Calculated properties

We ran r2SCAN+rVV10 on monoclinic BaSbF in P2_1/m and found that its atomic volume is 28.8 Å³/atom.

We ran r2SCAN on tetragonal BaAu3Sn in I4mm and found that its atomic volume is 25.6 Å³/atom.